SevenNet-0 (machine-learned potential) gives TaVN2 (P-6) (+1.5% uniaxial deformation along [1-100]) a strain-induced change in total energy of 0.322 meV atom⁻¹ and a σ_uniaxial (tensile > 0) of 0.515 GPa.
Stillinger-Weber (force field) predicts that ordered ZnSe0.25Te0.75 (R3m) (+1.5% uniaxial deformation along [0001]) has a strain-induced change in total energy of 1.431 meV atom⁻¹ and a σ_uniaxial (tensile > 0) of 1.168 GPa.
vdW-DF-cx gives Ti2VMoSi4 (Pmm2) a cell volume per atom of 14.3 Å3/atom.
TPSS gives WSi2 (Fm-3m) a N(E) within ~0.2 eV of EF of 0.738 states/eV per atom and a mean carrier speed at the Fermi energy of 5.001 10⁵ m/s.